crystal, symmetry, case, theory, result
(001) monoclinic CoO4V surface, "C2/m, #12", 17.8-Å-thick slab, DFT (r2SCAN), electron affinity χ 5.53 eV
PaCl4, -, "(001) film, about 8 Å thick, with I for the outermost Cl", DFT (r2SCAN), maximum site-projected spin moment 1.012 μB